Crystal & Symmetry & Case & Functional & Remark & Result \\
\hline
LaTi2Ga2 & I4/mmm & - & PBEsol+SOC & - & density of states within about 0.2 eV of the Fermi level 1.085 states/eV per atom; largest spin moment on one atom 0.633 μB; largest orbital moment on one atom, in size 0.015 μB \\
SnGe5Si2 & Pmm2 & - & GFN1-xTB (tight binding) & - & density of states within about 0.2 eV of the Fermi level 0.030 states/eV per atom \\
CaAgCu4 & F-43m & - & DFT (PBEsol) & - & density of states within about 0.2 eV of the Fermi level 0.495 states/eV per atom; shear modulus (Hill average) 36.76 GPa; Young's modulus (Hill average) 98.73 GPa; elastic constant C11 149.7 GPa; elastic constant C12 82.40 GPa; elastic constant C44 38.98 GPa \\
TaW2Mo & Pm & - & r2SCAN+SOC & - & density of states within about 0.2 eV of the Fermi level 0.356 states/eV per atom; mean Fermi velocity 7.289 10⁵ m/s \\
TaWSi2 & Amm2 & - & DFT (LDA) & - & density of states within about 0.2 eV of the Fermi level 0.564 states/eV per atom; mean Fermi velocity 3.555 10⁵ m/s \\
Pd5SnSe2 & I4/mmm & - & rev-vdW-DF2 & - & density of states within about 0.2 eV of the Fermi level 0.410 states/eV per atom \\
RuCuTi2 & Fm-3m & same cell size and shape as RuCuAl2 & DFT (PBEsol) & - & density of states within about 0.2 eV of the Fermi level 0.735 states/eV per atom; mean Fermi velocity 3.561 10⁵ m/s \\
BaHfRuAs2 & I-4m2 & same cell size and shape as BaTaRuAs2 & DFT (PBEsol) & - & density of states within about 0.2 eV of the Fermi level 0.516 states/eV per atom; Drude plasma energy (mean over directions) 3.454 eV; Drude plasma energy (in the basal plane) 4.038 eV; Drude plasma energy (along c) 1.780 eV; resistivity times mean free path, ρλ (mean over directions) 19.14 10⁻¹⁶ Ω m²; resistivity times mean free path, ρλ (in the basal plane) 14.19 10⁻¹⁶ Ω m² \\
V3Nb3Pt2 & Pmm2 & same cell size and shape as Ta3Nb3Pt2 & DFT (PBEsol) & - & density of states within about 0.2 eV of the Fermi level 1.455 states/eV per atom; spin polarisation near the Fermi level 17.65 %; largest spin moment on one atom 0.364 μB \\
SrMg2InSn & I4mm & - & hybrid DFT (HSE06) & - & density of states within about 0.2 eV of the Fermi level 0.217 states/eV per atom \\
MoPdNi2Ge2 & P4mm & -1.5% strain along [001], no Poisson relaxation & DFT (PBEsol) & - & density of states within about 0.2 eV of the Fermi level 0.817 states/eV per atom; energy relative to the unstrained cell 3.014 meV/atom; uniaxial stress, positive in tension -4.997 GPa \\
Ge3C & P-4m2 & - & r2SCAN+SOC & - & density of states within about 0.2 eV of the Fermi level 0.057 states/eV per atom \\
Ti2SSe2Te & P3m1 & - & LDA (VWN) & - & density of states within about 0.2 eV of the Fermi level 0.380 states/eV per atom \\
SrAg2GaSn & Imm2 & - & DFT (PBEsol) & - & density of states within about 0.2 eV of the Fermi level 0.480 states/eV per atom; shear modulus (Hill average) 23.37 GPa; Young's modulus (Hill average) 62.34 GPa; Drude plasma energy (mean over directions) 4.925 eV; resistivity times mean free path, ρλ (mean over directions) 14.53 10⁻¹⁶ Ω m²; Poisson's ratio (Hill average) 0.334 \\
Y2NBi & P4/nmm & +2% biaxial strain in the (110) plane, other dimensions held & r2SCAN+SOC & - & density of states within about 0.2 eV of the Fermi level 0.066 states/eV per atom; energy relative to the unstrained cell 10.48 meV/atom; mean in-plane stress, positive in tension 3.400 GPa \\
WNbC2 & Pmm2 & - & DFT (PBEsol) & - & density of states within about 0.2 eV of the Fermi level 0.617 states/eV per atom; mean Fermi velocity 3.685 10⁵ m/s \\
LiIrBi2O6 & R3 & -2.4% biaxial strain in the (11-20) plane & optB86b-vdW & - & density of states within about 0.2 eV of the Fermi level 0.474 states/eV per atom \\
Zr2SnAsTe2 & P-4m2 & - & vdW-DF-cx & - & density of states within about 0.2 eV of the Fermi level 0.377 states/eV per atom \\
NbSi & P2_13 & - & hybrid DFT (HSE06) & - & density of states within about 0.2 eV of the Fermi level 0.278 states/eV per atom \\
WSTe & P-3m1 & - & optB88-vdW & - & density of states within about 0.2 eV of the Fermi level 0.363 states/eV per atom \\
Sr2Cu3O5 & Cmmm & - & r2SCAN+rVV10 & - & density of states within about 0.2 eV of the Fermi level 0.308 states/eV per atom \\
Mo6AgNi & Pm-3 & - & MS1 & doubtful & density of states within about 0.2 eV of the Fermi level 0.886 states/eV per atom \\
Ti2GeAsTe2 & P-4m2 & - & SCAN+rVV10 & - & density of states within about 0.2 eV of the Fermi level 0.333 states/eV per atom \\
La2PtTe & R-3m & - & DFT (r2SCAN) & - & density of states within about 0.2 eV of the Fermi level 0.553 states/eV per atom; mean Fermi velocity 2.856 10⁵ m/s \\